Simulation summary

Within r2SCAN-D4//ωB97X-D3(BJ), gas-phase formation of a rearranged SiH₃O⁺ ion via e⁻ + GaCl₂(OSiH₃) → GaCl₂ + SiH₃O⁺ + 2e⁻ (remark: not checked against measurements) is found to have a thermochemical threshold energy at 0 K of 10.56 eV.
Within B2GP-PLYP-D3(BJ)//ωB97X-D3(BJ), the gas-phase electron-impact dissociative ionization BO(OH) + e⁻ → OH⁺ + BO + 2e⁻ (remark: not checked against measurements) is found to have a thermochemical threshold energy at 0 K of 19.02 eV.
the gas-phase ion-pair formation e⁻ + GeCl2(NEt2) → GeCl2⁻ + NEt2⁺ (rearranged) + e⁻ was studied in ωB97M-V//ωB97X-D3(BJ) (remark: not checked against measurements), where its thermochemical threshold energy at 0 K equals 4.80 eV.
the gas-phase dissociative ionization e⁻ + SiCl4(NHMe2) → SiCl4⁺ + HNMe2 + 2 e⁻ was studied in PBE0-D3(BJ)//ωB97X-D3(BJ) (remark: not checked against measurements), where its thermochemical threshold energy at 0 K equals 11.39 eV.